Computed values

tetragonal GeLaPRu2 in I4mm, #107, +1% biaxial strain parallel to (001)
functional: SevenNet-0 (machine-learned potential)
lowest q = 0 optical phonon frequency ν_opt (minus sign if imaginary): 58.88 cm^-1

rhombohedral Pb2SeSn2Te3 in R3m, #160, -0.5% biaxial strain parallel to (0001)
functional: MACE-MPA-0 (machine-learned potential)
lowest q = 0 optical phonon frequency ν_opt (minus sign if imaginary): 33.26 cm^-1

K2GeBr4 in C2/m, on the lattice of K2SnBr4
functional: rev-vdW-DF2
remark: doubtful: it relaxed to a cell whose proportions differ from the given one's by over 8%
lowest q = 0 optical phonon frequency ν_opt (minus sign if imaginary): -63.59 cm^-1

rhombohedral BaLa2O6Sn in R3, #146
functional: HSEsol+SOC
lowest q = 0 optical phonon frequency ν_opt (minus sign if imaginary): 86.59 cm^-1

hexagonal CuNi2Sn in P6_3/mmc, #194
functional: HSE06
lowest q = 0 optical phonon frequency ν_opt (minus sign if imaginary): 48.75 cm^-1

Sn4TiS4Se6 in P3m1
functional: r²SCAN+D3(BJ)
lowest q = 0 optical phonon frequency ν_opt (minus sign if imaginary): 13.02 cm^-1

rhombohedral SSb2Zn in R3m, #160
functional: rVV10
lowest q = 0 optical phonon frequency ν_opt (minus sign if imaginary): 33.60 cm^-1

rhombohedral BiCaClMg in R-3m, #166
functional: PBEsol+D3
lowest q = 0 optical phonon frequency ν_opt (minus sign if imaginary): 47.48 cm^-1